First-principles data

rhombohedral Cu2Ga2Se3Te [R3m, no. 160] was studied in r2SCAN+D3(BJ) (remark: doubtful: it includes the strain energy of another functional's geometry), where its formation energy equals -0.17 eV per atom. rhombohedral ScAlO3 [R32, no. 155] was studied in r2SCAN+rVV10 (remark: doubtful: it includes the strain energy of another functional's geometry), where its formation energy equals -3.59 eV per atom. Within DFT (r2SCAN), orthorhombic ZrTaTi2Si4 [Pmmm, no. 47] is found to have a formation energy of -0.44 eV per atom. CuAuBr2 [P3m1] was studied in PET-MAD-S 1.6 (machine-learned potential) (remark: doubtful: it includes the strain energy of another functional's geometry), where its formation energy equals -0.21 eV per atom. Within DFT-PBE, orthorhombic CSi3O8 [Cmmm, no. 65] (remark: doubtful: it includes the strain energy of another functional's geometry) is found to have a formation energy of -1.62 eV per atom. orthorhombic CoPt2Ni [Pmmm, no. 47] was studied in revTPSS (remark: doubtful: it includes the strain energy of another functional's geometry), where its formation energy equals -0.08 eV per atom. Within PET-OMat-S+D3(BJ) (machine-learned potential), monoclinic Ga4Se3S [Cm, no. 8] is found to have a formation energy of -0.59 eV per atom. trigonal Ni3Ag2Cu3Al4 [P3m1, no. 156] was studied in DFT-PBEsol, where its formation energy equals -0.25 eV per atom. rhombohedral PbSnBr4 [R-3m, no. 166] was studied in r2SCAN+rVV10, where its formation energy equals -1.12 eV per atom. monoclinic MgBiSbSe4 [C2/m, no. 12] was studied in MACE-MPA-0+D3(BJ) (machine-learned potential), where its formation energy equals -0.64 eV per atom. Within DFT (LDA), orthorhombic MnGeSSe [Pmn21, no. 31] is found to have a formation energy of -0.32 eV per atom. Within DFT-PBE, rhombohedral SrGeCO [R3m, no. 160] (remark: doubtful: it includes the strain energy of another functional's geometry) is found to have a formation energy of 0.20 eV per atom. trigonal SnSi3O8 [P3m1, no. 156] was studied in DFT (LDA), where its formation energy equals -2.65 eV per atom. Within DFT-PBEsol, BaHf3O6 [P4/mmm] is found to have a formation energy of -2.81 eV per atom. Within rVV10, tetragonal LaTe2 [P4/nmm, no. 129] (remark: doubtful: it includes the strain energy of another functional's geometry) is found to have a formation energy of -1.37 eV per atom. Within DFT-PBEsol, monoclinic Hf3NiSi4 [Pm, no. 6] is found to have a formation energy of -0.64 eV per atom. cubic HfNF [F-43m, no. 216] was studied in DFT-PBE, where its formation energy equals -2.57 eV per atom. HgCd2SeTe2 [I-4m2] was studied in DFT-PBE, where its formation energy equals -0.40 eV per atom. Within MACE-MPA-0 (machine-learned potential), orthorhombic ZnSn2O5 [Cmcm, no. 63] is found to have a formation energy of -1.70 eV per atom. Within DFT-PBEsol, monoclinic SnSiO4 [P2, no. 3] is found to have a formation energy of -2.11 eV per atom. orthorhombic Mn2Cd2N [Cmmm, no. 65] was studied in SCAN (remark: doubtful: it includes the strain energy of another functional's geometry), where its formation energy equals -0.04 eV per atom. Within vdW-DF2, trigonal GaScN2 [P3m1, no. 156] (remark: doubtful: it includes the strain energy of another functional's geometry) is found to have a formation energy of -1.00 eV per atom. Within PBE+D3(BJ), trigonal WVS3Te [P3m1, no. 156] is found to have a formation energy of -0.72 eV per atom. orthorhombic Nb2Se5 [Pmmn, no. 59] was studied in DFT-PBE (remark: doubtful: it includes the strain energy of another functional's geometry), where its formation energy equals -0.42 eV per atom.